Calculated properties

* CrTiBr6 (P-31c, trigonal), element: Cr: PBEsol+U+V (U and V by linear response) largest atomic magnetic moment from PBEsol+U+V 3.13 μ_B
* Mg4VO5 (C2/m, monoclinic), element: V: PBEsol+U+V (U and V by linear response) largest atomic magnetic moment from PBEsol+U+V 2.24 μ_B